Computed values

Ca$_2$Pd$_9$Sb$_4$ [P-3m1, #164] by r2SCAN => formation energy -0.59 eV per atom
MnNi6Sb [P-6m2] by N12 (remark: not the ground state; doubtful: it includes the strain energy of another functional's geometry) => formation energy -0.18 eV per atom